[PBE+D3(BJ)] laitakarite (Bi4Se3) (space group R-3m), N substituting for Se (3-fold site), 1 in 12: substitution energy = 2.5 eV
[DFT (PBEsol)] ordered In0.5Al0.5P (space group P3m1, #156), neutral vacancy on the Al sublattice, cell size N_atoms = 36 (remark: doubtful): net spin moment of the cell = 0.478 μB, largest spin moment on one atom = 0.056 μB